Calculated properties

| crystal | symmetry | functional | result |
|---|---|---|---|
| YSc2Ni4Ge4 | Immm | r2SCAN | nearest neighbours (Ni–Ge) 2.40 Å; nearest neighbours (Sc–Ge) 2.76 Å; nearest neighbours (Y–Ge) 2.87 Å |
| C17H21BrO | P21 | r2SCAN+rVV10 | nearest neighbours (C–H) 1.08 Å; nearest neighbours (C–C) 1.34 Å; nearest neighbours (C–O) 1.42 Å; nearest neighbours (C–Br) 1.91 Å |
| LaAgZn2 | Fm-3m | r2SCAN | nearest neighbours (Ag–Zn) 2.99 Å; nearest neighbours (La–Zn) 2.99 Å |
| SbBO3 | P-1 | r2SCAN+rVV10 | nearest neighbours (B–O) 1.36 Å; nearest neighbours (Sb–O) 1.98 Å |
| La8AuGa2 | C2/m | r2SCAN | nearest neighbours (La–Au) 3.10 Å; nearest neighbours (La–Ga) 3.18 Å |
| CaPtZnAl2 | I4mm | r2SCAN | nearest neighbours (Pt–Al) 2.49 Å; nearest neighbours (Pt–Zn) 2.53 Å; nearest neighbours (Ca–Zn) 3.16 Å |
| LiScTeSe | P3m1 | r2SCAN+rVV10 | nearest neighbours (Li–Se) 2.48 Å; nearest neighbours (Sc–Se) 2.69 Å; nearest neighbours (Li–Te) 2.75 Å |
| C12H16CuN2O8 | P-1 | r2SCAN+rVV10 | nearest neighbours (H–O) 0.97 Å; nearest neighbours (H–C) 1.08 Å; nearest neighbours (C–O) 1.26 Å; nearest neighbours (N–C) 1.34 Å; nearest neighbours (C–C) 1.38 Å; nearest neighbours (N–Cu) 1.98 Å |
| Heusler Fe2VGe | - | r2SCAN | nearest neighbours (Fe–Ge) 2.49 Å; nearest neighbours (Fe–V) 2.49 Å |
| Ag(NH3)2F·2NH3 | Pnna | r2SCAN+rVV10 | nearest neighbours (N–H) 1.01 Å; nearest neighbours (H–F) 1.84 Å; nearest neighbours (Ag–N) 2.09 Å |
| K2Pb3(CO3)3F2 | P63/mmc | r2SCAN+rVV10 | nearest neighbours (C–O) 1.29 Å; nearest neighbours (Pb–F) 2.27 Å; nearest neighbours (K–O) 2.69 Å |
| Sc4Pd3Sn | R-3m | r2SCAN | nearest neighbours (Sc–Pd) 2.74 Å; nearest neighbours (Sc–Sn) 2.97 Å |